Computed values

| Crystal | Space group | Case | Functional | Remark | Result |
|---|---|---|---|---|---|
| tetragonal CeCu2Si2(100) surface | I4/mmm, no. 139 | 8.1 Å thick film | r2SCAN+D4 | - | N(E) within ~0.2 eV of E_F 1.573 states/eV per atom |
| tetragonal RuRh4Al5 | P4/mmm, no. 123 | - | DFT-PBEsol | - | N(E) within ~0.2 eV of E_F 0.227 states/eV per atom; VRH shear modulus G 119.6 GPa; Young's modulus (Voigt–Reuss–Hill average) 302.4 GPa; elastic stiffness constant C11 367.1 GPa; elastic stiffness constant C12 139.9 GPa; elastic stiffness constant C13 133.7 GPa |
| TiPdP | Pnma | (001) surface, 10.9 Å film | hybrid DFT (HSE06) | - | N(E) within ~0.2 eV of E_F 0.520 states/eV per atom |
| Ti2TaBi | - | (110) film, about 12 Å thick, with As for the outermost Bi | DFT (r2SCAN) | - | N(E) within ~0.2 eV of E_F 0.785 states/eV per atom |
| orthorhombic CaAuIn(100) surface | Pnma, no. 62 | 7.3 Å thick film | WC | - | N(E) within ~0.2 eV of E_F 0.631 states/eV per atom |
| rhombohedral Ni2CuAl2(11-20) surface | R3m, no. 160 | 6.7 Å thick film | DFT-PBEsol | - | N(E) within ~0.2 eV of E_F 0.658 states/eV per atom |
| monoclinic Hf2TaS4Se2 | C2/m, no. 12 | 2D sheet, 1-layer | HSE06+D3(BJ) | - | N(E) within ~0.2 eV of E_F 0.259 states/eV per atom |
| Ca4LaSe5 | - | slab cut parallel to the (001) plane, ≈15-Å-thick layer, film plane {100} in the underlying cubic frame, outermost Ca exchanged for Sr | DFT-PBEsol | - | N(E) within ~0.2 eV of E_F 0.162 states/eV per atom |
| CaScZnGa | - | slab cut parallel to the (110) plane, with a thickness of about 7 Å | DFT (r2SCAN) | - | N(E) within ~0.2 eV of E_F 0.564 states/eV per atom |
| CuAl5 | - | (110) film, about 9 Å thick ({111} on the underlying cubic axes) | DFT (r2SCAN) | doubtful | N(E) within ~0.2 eV of E_F 0.436 states/eV per atom |
| tetragonal Nb3IrPt2(101) surface | P4/mmm, no. 123 | 8.2 Å thick film | DFT (r2SCAN) | - | N(E) within ~0.2 eV of E_F 0.864 states/eV per atom |
| tetragonal ZrCuSiP(100) surface | P4/nmm, no. 129 | 7.1 Å thick film | DFT (r2SCAN) | - | N(E) within ~0.2 eV of E_F 0.422 states/eV per atom |
| Pu | Fddd | - | DFT (r2SCAN) | - | N(E) within ~0.2 eV of E_F 1.971 states/eV per atom; average Fermi velocity 2.576 10⁵ m/s |
| orthorhombic YAgSi(001) surface | Pnma, no. 62 | 11.9 Å thick film | DFT (r2SCAN) | - | N(E) within ~0.2 eV of E_F 0.335 states/eV per atom |
| tetragonal U2PtC2(110) surface | I4/mmm, no. 139 | 9.8 Å thick film | DFT (LDA) | - | N(E) within ~0.2 eV of E_F 2.032 states/eV per atom; spin polarization near the Fermi level 66.58 %; largest atomic spin magnetic moment 1.102 Bohr magnetons |
| Y3NiIn5 | - | (10-10) film, about 13 Å thick (on the ordered crystal's own axes) | HISS | - | N(E) within ~0.2 eV of E_F 0.360 states/eV per atom |
| orthorhombic Ni5In(100) surface | Cmmm, no. 65 | 3.6 Å thick film | AM05 | - | N(E) within ~0.2 eV of E_F 1.624 states/eV per atom; spin polarization near the Fermi level -64.35 %; largest atomic spin magnetic moment 0.531 Bohr magnetons |
| HfZrSe2Te2 | Pm | sheet, 2 layers | rVV10 | - | N(E) within ~0.2 eV of E_F 0.183 states/eV per atom |
| BaPd4Ge4 | I4/m | (001) surface, 4.8 Å film | WC | - | N(E) within ~0.2 eV of E_F 0.211 states/eV per atom |
| tetragonal Si4C(101) surface | I41/amd, no. 141 | 10.4 Å thick film | hybrid DFT (HSE06) | - | N(E) within ~0.2 eV of E_F 0.228 states/eV per atom |
| L12 CoPt3(111) surface | - | 11.1 Å thick film | DFT-PBEsol | - | N(E) within ~0.2 eV of E_F 1.456 states/eV per atom; spin polarization near the Fermi level -40.35 %; largest atomic spin magnetic moment 2.047 Bohr magnetons |
| Nb2Mo | I4/mmm | - | r2SCAN+rVV10 | - | N(E) within ~0.2 eV of E_F 0.896 states/eV per atom; average Fermi velocity 5.336 10⁵ m/s |
| FePt2 | - | slab cut parallel to the (10-10) plane, ≈13 Å thick, Fe → Ru substitution at the outermost Fe sites | HISS | - | N(E) within ~0.2 eV of E_F 0.398 states/eV per atom; spin polarization near the Fermi level -40.60 %; largest atomic spin magnetic moment 3.733 Bohr magnetons |
| tetragonal ZrNbGa(100) surface | P4/nmm, no. 129 | 9.6 Å thick film | DFT-PBEsol | - | N(E) within ~0.2 eV of E_F 0.944 states/eV per atom |